First-principles data

When ZrSn2S5Se (Cm, no. 8) is calculated with r²SCAN+rVV10 (remark: doubtful), the harmonic mean of the directional hole effective masses is 0.413 m_e. We ran OFR2 on scandium oxysulfide (Immm, no. 71) and found that its harmonic mean of the directional hole effective masses is 1.655 m_e. When NaLiH2S2 (C2, no. 5) is calculated with GGA-PBEsol, the harmonic mean of the directional hole effective masses is 1.553 m_e. We ran LDA on Cd3Zn3S4Se2 (P3m1, no. 156) and found that its harmonic mean of the directional hole effective masses is 0.302 m_e. We ran MS2 on Sr2SH2 (I4/mmm, no. 139) (remark: doubtful) and found that its harmonic mean of the directional hole effective masses is 1.237 m_e. When Ag3TaSe2Te2 (Cmm2, no. 35) is calculated with MS2, the harmonic mean of the directional hole effective masses is 0.514 m_e. We ran r²SCAN+D3(BJ)-ATM on SrCaMgAsP (Cmc2_1, no. 36) and found that its harmonic mean of the directional hole effective masses is 0.400 m_e. We ran r²SCAN+D3(BJ) on Lu4SiGe3O14 (R-3m, no. 166) and found that its harmonic mean of the directional hole effective masses is 1.551 m_e.